Simulation summary

[r²SCAN] InGaZnO4 in the amorphous phase, Ga atom (bonded to 4 O; 3.57 Å from the defect) at an O vacancy (charge +2; the missing O was bonded to 3 In and 1 Ga; nearest metals In at 2.2 Å, Ga at 2.2 Å, In at 2.4 Å, In at 2.9 Å and Zn at 3.5 Å) (remark: such values missed their lab check; a learned potential made the glass): C_Q(⁷¹Ga) = 12.3 MHz, EFG asymmetry parameter η = 0.67